DFT results

When the barium molybdenum sulfide Ba3MoS6 [C2/m] is calculated with GGA-PBEsol, the mean distance from the S site to its first shell of neighbours is 2.382 Å.
When Sc3Tl2InS6 [C2/m] is calculated with r²SCAN, the mean distance from the S site to its first shell of neighbours is 2.747 Å.
We ran r2SCAN+D3(BJ) on NbS2Cl2 [C2/m] and found that its mean distance from the S site to its first shell of neighbours is 2.008 Å.
We ran r²SCAN on ScNbS4 [C2/m] and found that its mean distance from the S site to its first shell of neighbours is 2.499 Å.
When MgWS4 [P2/c] is calculated with r²SCAN, the mean distance from the S site to its first shell of neighbours is 2.423 Å.
When Ba2GeS4 [P2_1/m] is calculated with HSE, the mean distance from the S site to its first shell of neighbours is 2.209 Å.
We ran rVV10 on the lithium sulfide LiS8 [C2/m] and found that its mean distance from the S site to its first shell of neighbours is 1.928 Å.
We ran r²SCAN on the sodium titanium chromium sulfide Na2TiCrS4 [P2/m] and found that its mean distance from the S site to its first shell of neighbours is 2.590 Å.
We ran r2SCAN+D3(BJ) on the indium aluminum sulfide In3AlS6 [Cm] and found that its mean distance from the S site to its first shell of neighbours is 2.491 Å.
When the magnesium niobium sulfide Mg2Nb2S7 [C2/m] is calculated with HSE, the mean distance from the S site to its first shell of neighbours is 2.490 Å.
When the lanthanum sulfide LaS2 [C2/m] is calculated with r²SCAN, the mean distance from the S site to its first shell of neighbours is 2.801 Å.
We ran GGA-PBEsol on SrS4 [C2/c] and found that its mean distance from the S site to its first shell of neighbours is 2.010 Å.